Q: What does r²SCAN-D4//rev-vdW-DF2 give for solid Ga(py)Br3 (molecular solid, P21/c, 4 f.u. per primitive cell) (remark: the same calculation in rev-vdW-DF2 missed its lab check on differences between like compounds)?
A: The vibrationless sublimation energy Δ_subE at 0 K is 109.8 kJ/mol, the ΔH_subl at 298 K (est., static energy less 2RT) is 104.8 kJ/mol and the dispersion component (D4) of the static energy of sublimation is 50.1 kJ/mol.

Task: estimate the DFT-PBEsol result for Ni_6 cluster on monolayer MoSe2 (lowest-energy structure found, unreacted with the surface) (remark: the same calculation in r2SCAN+rVV10 missed its lab check).
Answer: island binding energy per atom with respect to well-separated adatoms (> 0 if bound) 0.08 eV, formation energy per atom relative to the bulk metal 1.79 eV and average energy per atom needed to remove all atoms of the cluster from the surface to vacuum as free atoms 3.67 eV

Task: estimate the r²SCAN on r²SCAN+rVV10 geometries result for a free-standing ZrO2 slab (parent phase: polar orthorhombic Pca21, orientation: (101), cation layers: 4) (c as polar axis, positive polar surface functionalized with OH⁻ and negative one with H⁺, areal density 1 per 37 Å² each) (remark: not checked against measurements; sensitive to the arrangement of H).
Answer: vacuum level offset ΔE_vac (positive polar face minus negative polar face) -0.19 eV

Q: What does r²SCAN+rVV10//rev-vdW-DF2 give for the reaction Ru(EtCp)(dmpd)* → Ru(CH3C(CH2)CC(CH2)CH3)(EtCp)* + H* on Ru(10-11) (dmpd: 2,4-dimethylpentadienyl) (remark: the same calculation in rev-vdW-DF2 missed its lab check)?
A: The activation energy from the adsorbed reactant is 0.92 eV and the E_TS − E(gas-phase reactant) is -1.37 eV.

Task: estimate the ωB97X-D3(BJ) result for the transition state of the gas-phase oxidative addition CoCp(CO) + CH3OH → CoH(CH3O)Cp(CO) (on the triplet surface).
Answer: absolute frequency of the imaginary mode 879 1/cm, net Hirshfeld charge on the first reactant moiety 0.17 e and excess of spin-up over spin-down electrons on the first reactant's atoms 1.95

Task: estimate the DFT (r2SCAN) result for a Ga atom (bonded to 5 O at 1.86 to 2.01 Å) in amorphous In-Ga mixed oxide with a molar In-to-Ga ratio of 1:1 (quenched, defect-free, sample ID 2) (remark: such values missed their lab check; a learned potential made the glass).
Answer: C_Q(⁷¹Ga) 9.3 MHz and η_Q 0.53

Task: estimate the rev-vdW-DF2//r²SCAN+rVV10 result for the reaction [C5H7O2]* + Ru(EtCp)2 → EtCp* + [C5H7O2]Ru(EtCp) (Ru(EtCp)2 = bis(ethylcyclopentadienyl)ruthenium) at a full inhibitor layer of acetylacetone (enol) (bound by Hacac + NH2* → C5H7O2* + NH3; 3.4 per nm²) on NH2/NH-terminated amorphous Si3N4 (4.3 NH2/nm², 4.3 NH/nm²) (supercell area of 1.16 nm²) (remark: not checked against measurements; from a constrained structure, not a true saddle; its edge-sharing tetrahedra may be unusually reactive; one patch of a glass that a learned potential made; the slab has a lower form).
Answer: E_TS relative to the separated reactants 6.96 eV and activation barrier from the adsorbed state 7.63 eV

Q: What does B2GP-PLYP-D3(BJ)//ωB97X-D3(BJ) give for the gas-phase dissociative electron attachment e⁻ + AlCl2(OMe) → AlCl2⁻ + OCH3 (remark: not checked against measurements)?
A: The 0 K thermochemical threshold energy is 2.60 eV.